Simulation summary

## Hf<sub>2</sub>Ta<sub>2</sub>Pd (space group I4/mmm)
r2SCAN meta-GGA results
ε<sub>1</sub> at 633 nm: -0.04
imaginary relative permittivity (2nk) at 633 nm: 22

## ordered LaNiIn<sub>0.5</sub>Al<sub>0.5</sub> (space group Cm)
r2SCAN meta-GGA results
ε<sub>1</sub> at 633 nm: 1.3
imaginary relative permittivity (2nk) at 633 nm: 19

## Sc<sub>5</sub>ZrP<sub>6</sub> (space group C2/m)
r2SCAN meta-GGA results
ε<sub>1</sub> at 633 nm: 10
imaginary relative permittivity (2nk) at 633 nm: 13

## PdCu<sub>3</sub>Au<sub>3</sub> (space group R-3)
r2SCAN meta-GGA results
ε<sub>1</sub> at 633 nm: -8.2
imaginary relative permittivity (2nk) at 633 nm: 13

## TiFeAl<sub>5</sub> (space group P4/mmm)
r2SCAN meta-GGA results
ε<sub>1</sub> at 633 nm: 0.98
imaginary relative permittivity (2nk) at 633 nm: 19

## La5MgAl3 (space group P63/mcm)
r2SCAN meta-GGA results
ε<sub>1</sub> at 633 nm: -5.9
imaginary relative permittivity (2nk) at 633 nm: 22

## NbPd<sub>2</sub>Au<sub>6</sub> (space group C2/m)
r2SCAN meta-GGA results
ε<sub>1</sub> at 633 nm: 8.9
imaginary relative permittivity (2nk) at 633 nm: 34

## SrIrIn<sub>3</sub>Ga (space group Pmma)
r2SCAN meta-GGA results
ε<sub>1</sub> at 633 nm: 0.17
imaginary relative permittivity (2nk) at 633 nm: 31

## YRh<sub>2</sub>Si<sub>2</sub> (space group I4/mmm)
r2SCAN meta-GGA results
ε<sub>1</sub> at 633 nm: -2.5
imaginary relative permittivity (2nk) at 633 nm: 17

## SrIr<sub>4</sub>Ge<sub>6</sub> (space group I-42m)
r2SCAN meta-GGA results
ε<sub>1</sub> at 633 nm: 20
imaginary relative permittivity (2nk) at 633 nm: 11

## HfNiIrPt (space group Pmmm)
r2SCAN meta-GGA results
ε<sub>1</sub> at 633 nm: 15
imaginary relative permittivity (2nk) at 633 nm: 24

## LaOs<sub>4</sub>B<sub>4</sub> (space group P4<sub>2</sub>/n)
r2SCAN meta-GGA results
ε<sub>1</sub> at 633 nm: 17
imaginary relative permittivity (2nk) at 633 nm: 17

## Sr<sub>2</sub>Rh<sub>3</sub>Ga (space group R-3m)
r2SCAN meta-GGA results
ε<sub>1</sub> at 633 nm: -2.7
imaginary relative permittivity (2nk) at 633 nm: 22

## LaYIr (space group C2/m)
r2SCAN meta-GGA results
ε<sub>1</sub> at 633 nm: 1.1
imaginary relative permittivity (2nk) at 633 nm: 13

## La<sub>2</sub>CuGe<sub>3</sub> (space group Fmmm)
r2SCAN meta-GGA results
ε<sub>1</sub> at 633 nm: -0.16
imaginary relative permittivity (2nk) at 633 nm: 19

## Ca<sub>2</sub>RhZn<sub>6</sub> (space group P-3m1)
r2SCAN meta-GGA results
ε<sub>1</sub> at 633 nm: -13
imaginary relative permittivity (2nk) at 633 nm: 18